Simulation summary

Within DFT-LDA, ordered W0.5Mo0.5S0.5Te1.5 (space group Pm) is found to have an orientationally averaged effective hole mass (harmonic average) of 2.447 m₀.
A freestanding sheet of ordered W0.5Mo0.5SSe (space group Cm) (5 ML) was studied in DFT-LDA, where its orientationally averaged effective hole mass (harmonic average) equals 0.828 m₀.
Within r2SCAN meta-GGA, ordered K0.5Li0.5NbO3 (space group R3) (remark: doubtful) is found to have an orientationally averaged effective hole mass (harmonic average) of 2.253 m₀.
Cu4 O1 Se1 (space group P-43m) was studied in DFT (PBE), where its orientationally averaged effective hole mass (harmonic average) equals 0.455 m₀.
Within r2SCAN meta-GGA, a freestanding sheet of Bi5 Pb3 Sb1 Te12 (remark: doubtful) is found to have an orientationally averaged effective hole mass (harmonic average) of 0.294 m₀.
C3 Si2 Sn1 (space group Cmc2_1) was studied in r2SCAN meta-GGA, where its orientationally averaged effective hole mass (harmonic average) equals 0.595 m₀, its Voigt–Reuss–Hill shear modulus equals 155.7 GPa, its isotropic Young's modulus in the Voigt–Reuss–Hill (VRH) scheme equals 369.3 GPa, its highest Gamma-point phonon wavenumber of the calculated cell equals 830.6 cm^-1 and its ΔH_mix relative to SiC (P63mc) and SnC (P63mc) equals 23.34 meV per atom.
Within DFT-LDA, ordered AlTe0.25S0.25Se0.5 (space group P3m1) is found to have an orientationally averaged effective hole mass (harmonic average) of 0.307 m₀, a Voigt–Reuss–Hill shear modulus of 18.56 GPa, an isotropic Young's modulus in the Voigt–Reuss–Hill (VRH) scheme of 46.52 GPa, a highest Gamma-point phonon wavenumber of the calculated cell of 461.0 cm^-1 and a ΔH_mix relative to Al2TeSe (P-6m2) and Al2SSe (P-6m2) of 23.29 meV per atom.
Within DFT-LDA, Na2 S1 Se2 (space group Cmc2_1) is found to have an orientationally averaged effective hole mass (harmonic average) of 0.319 m₀ and a ΔH_mix relative to Na2S3 (Cmc21) and Na2Se3 (Cmc21) of 38.82 meV per atom.
A freestanding sheet of ordered W0.5Mo0.5S0.5Se1.5 (space group Cm) (layer count 1) was studied in DFT (PBE), where its orientationally averaged effective hole mass (harmonic average) equals 0.540 m₀.
ordered Hf0.5Zr0.5SnO4 (space group Pmm2) was studied in AM05, where its orientationally averaged effective hole mass (harmonic average) equals 4.738 m₀ and its ΔH_mix relative to HfSnO4 (Pmma) and ZrSnO4 (Pmma) equals 0.106 meV per atom.
Within DFT (PBEsol), O6 Sn1 Sr2 Zr1 (space group P4/mbm) (remark: doubtful) is found to have an orientationally averaged effective hole mass (harmonic average) of 2.294 m₀.
Within DFT (PBEsol), C1 Ge1 N2 O1 (space group Cc) is found to have an orientationally averaged effective hole mass (harmonic average) of 1.914 m₀.
Br1 In2 P1 (space group Pmn2_1) was studied in PBE+rVV10L (remark: doubtful: the gap is so narrow that the bands may be inverted), where its orientationally averaged effective hole mass (harmonic average) equals 0.562 m₀.
MgGeN2 (magnesium germanium nitride) (space group P3m1) was studied in MS2 (remark: doubtful), where its orientationally averaged effective hole mass (harmonic average) equals 0.412 m₀.
Within DFT (PBEsol), t-hafnium dioxide (remark: doubtful) is found to have an orientationally averaged effective hole mass (harmonic average) of 1.244 m₀.
A sheet of TiSn2S6 (space group C2/m) (2 layers) was studied in DFT-LDA, where its orientationally averaged effective hole mass (harmonic average) equals 0.303 m₀.